{"compound": "TaNb₂BiO₁₀", "space_group": "Amm2, #38", "system": "tin at the niobium position (Sn_Nb) (site 1 of 2), 1 in every 4 substituted", "method": "HSE06", "remark": "doubtful", "calculated largest gap near E_F [eV]": 1.633}